formula  symmetry  case  theory  substitution energy [eV]
stannite copper zinc germanium sulfide  I-42m, #121  Bi(Ge) defect, 1/4 substitution  BEEF-vdW  1.21